Simulation summary

compound, symmetry, system, method, remark, result, experiment
hexagonal MnBN2, #187, -, rVV10, doubtful, length of lattice vector c 7.266 Å, -
tetragonal PtNiGa2, #123, -, DFT-PBEsol, doubtful, length of lattice vector c 5.942 Å, -
tetragonal SiO2, #82, (110) in-plane biaxial strain of +0.75%, DFT-PBE, -, length of lattice vector c 5.124 Å; theoretical density 1.979 g/cm3; mean NN distance 1.624 Å; shortest O–X distance (X in the first shell) 1.621 Å; d_max from O to its first coordination shell 1.628 Å; (110) out-of-plane strain -0.102 %, "unstrained SiO2 (amorphous, fused silica): density = 2.21 g/cm³ (298 K)"
trigonal ordered CuIn0.5Al0.5O2, #164, (10-10) in-plane biaxial strain of -1.5%, DFT-PBEsol, -, length of lattice vector c 11.35 Å; theoretical density 5.997 g/cm3; mean NN distance 1.870 Å; shortest Cu–X distance (X in the first shell) 1.813 Å; d_max from Cu to its first coordination shell 1.819 Å, -
hexagonal LaTiAl4, #191, +1.5% uniaxial strain parallel to [11-20], DFT-PBEsol, -, length of lattice vector c 6.843 Å; theoretical density 4.122 g/cm3; mean NN distance 2.742 Å; shortest Al–X distance (X in the first shell) 2.571 Å; d_max from Al to its first coordination shell 3.270 Å; mean transverse strain ε_trans -0.395 %, -
tetragonal Pb2ScTe3F, #107, P = 3 GPa, DFT-PBE, doubtful, length of lattice vector c 14.32 Å, -
tetragonal Cu2CN2, #139, (100) in-plane biaxial strain of -2.25%, DFT-PBEsol, -, length of lattice vector c 9.129 Å; theoretical density 4.747 g/cm3; mean NN distance 1.570 Å; shortest N–X distance (X in the first shell) 1.240 Å; d_max from N to its first coordination shell 1.240 Å; (100) out-of-plane strain 2.877 %, -
orthorhombic ordered PbZr0.5Ti0.5O3, #25, -, DFT-PBE, doubtful, length of lattice vector c 4.487 Å, -
hexagonal CrVAs2Cl2, #187, +1% uniaxial strain parallel to [11-20], rev-vdW-DF2, -, length of lattice vector c 26.35 Å; theoretical density 4.990 g/cm3; mean NN distance 2.423 Å; shortest Cl–X distance (X in the first shell) 2.303 Å; d_max from Cl to its first coordination shell 2.393 Å; mean transverse strain ε_trans -0.336 %, -
Cd3Hg2Te5, R3m, +1% biaxial strain in the (100) plane, DFT-PBE, -, length of lattice vector c 57.93 Å; theoretical density 6.189 g/cm3; mean NN distance 2.877 Å; shortest Cd–X distance (X in the first shell) 2.873 Å; d_max from Cd to its first coordination shell 2.886 Å; (100) out-of-plane strain -0.920 %, -
tetragonal Mn6AgZnN2, #123, +0.8% uniaxial strain parallel to [100], DFT-PBEsol, -, length of lattice vector c 7.687 Å; theoretical density 8.049 g/cm3; mean NN distance 2.042 Å; shortest Mn–X distance (X in the first shell) 1.882 Å; d_max from Mn to its first coordination shell 1.944 Å; mean transverse strain ε_trans -0.231 %, -
Sr3TiMoO7, I4mm, -0.8% uniaxial strain along [100], DFT-PBEsol, -, length of lattice vector c 20.57 Å; theoretical density 5.553 g/cm3; mean NN distance 2.102 Å; shortest Mo–X distance (X in the first shell) 1.933 Å; d_max from Mo to its first coordination shell 2.068 Å; mean transverse strain ε_trans 0.162 %, -